Calculated properties

LDA predicts that a (110)-oriented film of Cr2Al (roughly 8 Å in thickness, outermost Al sites occupied by Si) has a work function φ of 4.77 eV.

PBE predicts that the (100) surface of TiVGe2 (Imm2, no. 44) (slab thickness = 8.0 Å) has a DOS within ~0.2 eV of EF of 0.814 states/eV per atom.

PET-OMat-S (machine-learned potential) predicts that the (001) surface of NiFe (Pmma, no. 51) (slab thickness = 8.6 Å) has a surface formation energy of 2.06 J/m^2.

PBE+D3(BJ) predicts that a two-dimensional structure of MoSeTe (P-3m1, no. 164) (4-layer) has an electron affinity (EA) of 4.43 eV.

PBE predicts that S substituting for Cl in Na2HCl (R-3m) (under -0.8% of biaxial strain in the (0001) plane ({111} on the underlying cubic axes), 1 in 7) (remark: doubtful: it includes the strain energy of another functional's geometry) has a substitution energy E_sub of 3.33 eV.

r2SCAN+rVV10 predicts that the (110) surface of zinc blende aluminium nitride (slab thickness = 4.6 Å) has a surface formation energy of 2.79 J/m^2.

r2SCAN+rVV10 gives PtNiSi2 (Pmn21) a DOS within ~0.2 eV of EF of 0.271 states/eV per atom.

PBE+D3(BJ) predicts that Br(Te) (site 1 of 6) in Bi3SbTe6 (Cm, no. 8) (substituted fraction x = 1/18) has a calculated energy gap between occupied and unoccupied states of 0.000 eV.